the calcium lanthanum tin oxide CaLa$_2$SnO [P4/mmm, No. 123] was studied in optB88-vdW (remark: doubtful: it includes the strain energy of another functional's geometry), where its E$_f$ equals -1.61 eV per atom.
Within DFT-PBEsol, intermetallic Y$_2$NiIn [P4/mmm, No. 123] is found to have a bulk modulus B of 75 GPa.